First-principles data

- CdZnTe$_2$ [P3m1, trigonal], -0.5% biaxial strain in the (0001) plane: DFT-PBE min. optical phonon freq. at Γ (imag. as negative) 33.66 cm-1
- cuprous oxide [R$\bar{3}$m, rhombohedral], +2.4% uniaxial strain along [1-100], other dimensions held: DFT-PBEsol min. optical phonon freq. at Γ (imag. as negative) 80.31 cm-1
- Ti$_3$Co$_3$Ge$_2$Si [P$\bar{6}$, hexagonal]: MACE-MPA-0 (machine-learned potential) min. optical phonon freq. at Γ (imag. as negative) 83.86 cm-1
- In$_4$Se$_3$S [P3m1, trigonal]: PBE+D3(BJ) min. optical phonon freq. at Γ (imag. as negative) 18.09 cm-1
- Cu2CN2 [I4/mmm], -0.75% biaxial strain in the (100) plane: MACE-MPA-0 (machine-learned potential) min. optical phonon freq. at Γ (imag. as negative) -150.3 cm-1
- YAlPAs [Pmm2, orthorhombic]: DFT-PBEsol min. optical phonon freq. at Γ (imag. as negative) 64.87 cm-1
- silicon disulfide [P2$_1$/c, monoclinic]: r²SCAN+rVV10 min. optical phonon freq. at Γ (imag. as negative) 82.91 cm-1
- Fe$_5$Co$_2$Ni$_3$ [P4/mmm, tetragonal]: MACE-MPA-0 (machine-learned potential) min. optical phonon freq. at Γ (imag. as negative) 58.43 cm-1
- HgS [P63mc], +0.75% biaxial strain in the (0001) plane: Stillinger-Weber (force field) min. optical phonon freq. at Γ (imag. as negative) 38.11 cm-1
- hexagonal chromium disilicide, +1.2% uniaxial strain along [0001]: PET-OMat-S+D3(BJ) (machine-learned potential) min. optical phonon freq. at Γ (imag. as negative) 215.8 cm-1
- IrCo$_3$Si$_4$ [R3, rhombohedral]: MACE-MPA-0 (machine-learned potential) min. optical phonon freq. at Γ (imag. as negative) 122.7 cm-1
- TiNbCo$_2$Si$_2$ [P2$_1$/m, monoclinic]: PET-OMat-S (machine-learned potential) min. optical phonon freq. at Γ (imag. as negative) 134.7 cm-1